Computed values

Al2O3 [R-3c], corundum-type structure, in shear on (0001) along [1-100], other stresses relaxed by DFT (r2SCAN) (remark: not checked against measurements) -> critical engineering shear strain at the stress peak 17.5 %
CaF2 [Fm-3m], fluorite-type structure, in shear on (111) along [11-2], other stresses relaxed by DFT (PBEsol) (remark: not checked against measurements; in r2SCAN an instability sets in before the peak) -> critical engineering shear strain at the stress peak 23.2 %
hexagonal tantalum(III) nitride [#187], WC-type, (10-10)[-12-10] shear, other stress components relaxed by RPBE (remark: not checked against measurements) -> critical engineering shear strain at the stress peak 28 %
rhombohedral lithium metatantalate [#161], LiNbO3-type, (0001)[2-1-10] shear, other stress components relaxed by RPBE (remark: not checked against measurements) -> critical engineering shear strain at the stress peak 10.5 %
tetragonal barium metatitanate [#99], tetragonal perovskite structure, in shear on (010) along [100], other stresses relaxed by DFT (r2SCAN) (remark: not checked against measurements; in r2SCAN the structure is unstable, or nearly so, even before it's strained; earlier instabilities weren't tested; the crystal gives way abruptly) -> critical engineering shear strain at the stress peak 22.8 %
cubic ruthenium monoaluminide [#221], (110)[1-11] shear loading, all other σij = 0 by DFT (r2SCAN) (remark: not checked against measurements; in r2SCAN an instability sets in before the peak) -> critical engineering shear strain at the stress peak 24.5 %
cubic elemental iron [#229], (110)[1-10] shear loading, all other σij = 0 by DFT (PBEsol) (remark: not checked against measurements; functionals differ widely for this metal) -> critical engineering shear strain at the stress peak 21 %
rhombohedral lithium metaniobate [#161], LiNbO3-type, (01-12)[01-1-1] shear, other stress components relaxed by DFT (PBEsol) (remark: not checked against measurements; the functionals may not fail in the same way) -> critical engineering shear strain at the stress peak 15.8 %
cubic metallic silver [#225], (110)[1-10] shear loading, all other σij = 0 by RPBE (remark: not checked against measurements; so low a stress is rough, and there may be a later peak) -> critical engineering shear strain at the stress peak 14 %
GaN [P63mc], wurtzite structure, in shear on (10-11) along [-12-10], other stresses relaxed by DFT (PBEsol) (remark: not checked against measurements) -> critical engineering shear strain at the stress peak 31.5 %
hexagonal aluminium nitride [#186], wurtzite, (10-11)[-12-10] shear, all other stress components relaxed by DFT (PBEsol) (remark: not checked against measurements) -> critical engineering shear strain at the stress peak 23.6 %
hexagonal titanium [#194], (0001)[1-100] shear loading, all other σij = 0 by DFT (r2SCAN) (remark: not checked against measurements; in r2SCAN the structure is unstable, or nearly so, even before it's strained; sensitive to the electronic smearing; earlier instabilities weren't tested) -> critical engineering shear strain at the stress peak 19.2 %
MgO [Fm-3m], in shear on (110) along [1-10], other stresses relaxed by DFT (r2SCAN) (remark: not checked against measurements; in r2SCAN an instability sets in before the peak) -> critical engineering shear strain at the stress peak 28 %
trigonal silicon(IV) oxide [#152], alpha-quartz form, pure shear stress on (11-20) along [0001], cell otherwise relaxed by DFT (r2SCAN) (remark: not checked against measurements; the functionals may not fail in the same way; the indices depend on the axes' setting, which may be turned 180° about c from the usual one) -> critical engineering shear strain at the stress peak 9.6 %
cubic aluminium [#225], (110)[1-10] shear loading, all other σij = 0 by DFT (PBEsol) (remark: not checked against measurements; in r2SCAN an instability sets in before the peak) -> critical engineering shear strain at the stress peak 21 %
SiC [P63mc], 4H polytype, in shear on (11-20) along [0001], other stresses relaxed by DFT (r2SCAN) (remark: not checked against measurements; in r2SCAN an instability sets in before the peak) -> critical engineering shear strain at the stress peak 36.5 %
cubic indium monophosphide [#216], (001)[110] shear loading, all other σij = 0 by DFT (r2SCAN) (remark: not checked against measurements) -> critical engineering shear strain at the stress peak 31.5 %
cubic germanium [#227], (110)[001] shear loading, all other σij = 0 by DFT (r2SCAN) (remark: not checked against measurements) -> critical engineering shear strain at the stress peak 28 %
Pt [Fm-3m], in shear on (111) along [-1-12], other stresses relaxed by DFT (PBEsol) (remark: not checked against measurements; sensitive to the electronic smearing; in r2SCAN an instability sets in before the peak) -> critical engineering shear strain at the stress peak 17.5 %
cubic aluminium arsenide [#216], (111)[11-2] shear loading, all other σij = 0 by DFT (r2SCAN) (remark: not checked against measurements; another distortion may set in much earlier) -> critical engineering shear strain at the stress peak 42 %
NiSi [Pnma], MnP-type structure, axes b < a < c, in shear on (010) along [100], other stresses relaxed by DFT (PBEsol) (remark: not checked against measurements; not well converged with the k-mesh, so an early peak may not be real) -> critical engineering shear strain at the stress peak 14.9 %
cubic carbon [#227], (111)[1-10] shear loading, all other σij = 0 by DFT (PBEsol) (remark: not checked against measurements) -> critical engineering shear strain at the stress peak 28 %
Rh [Fm-3m], in shear on (111) along [-1-12], other stresses relaxed by DFT (PBEsol) (remark: not checked against measurements) -> critical engineering shear strain at the stress peak 21 %
ZnO [P63mc], wurtzite structure, in shear on (10-10) along [-12-10], other stresses relaxed by RPBE (remark: not checked against measurements) -> critical engineering shear strain at the stress peak 26.2 %
cubic elemental tantalum [#229], (110)[1-11] shear loading, all other σij = 0 by DFT (PBEsol) (remark: not checked against measurements) -> critical engineering shear strain at the stress peak 21 %
cubic elemental silicon [#227], (110)[001] shear loading, all other σij = 0 by DFT (PBEsol) (remark: not checked against measurements) -> critical engineering shear strain at the stress peak 28 %
orthorhombic titanium disilicide [#70], structure type C54, axis convention c > a > b, shear plane (001), shear direction [100], other σij = 0 by RPBE (remark: not checked against measurements) -> critical engineering shear strain at the stress peak 24.5 %
tetragonal tungsten silicide [#139], C11b, [100](011) shear, all other σij = 0 by DFT (PBEsol) (remark: not checked against measurements; in r2SCAN an instability sets in before the peak) -> critical engineering shear strain at the stress peak 17.5 %
tetragonal moly disilicide [#139], C11b, [100](001) shear, all other σij = 0 by RPBE (remark: not checked against measurements) -> critical engineering shear strain at the stress peak 23.4 %
cubic strontium titanium trioxide [#221], cubic perovskite structure, relaxed shear deformation along [001] on (110) by DFT (PBEsol) (remark: not checked against measurements; in r2SCAN the structure is unstable, or nearly so, even before it's strained; another distortion may set in much earlier; earlier instabilities weren't tested) -> critical engineering shear strain at the stress peak 45.5 %
cubic copper [#225], (110)[1-10] shear loading, all other σij = 0 by RPBE (remark: not checked against measurements) -> critical engineering shear strain at the stress peak 14 %
GaAs [F-43m], in shear on (110) along [1-10], other stresses relaxed by DFT (r2SCAN) (remark: not checked against measurements; another distortion may set in much earlier) -> critical engineering shear strain at the stress peak 42 %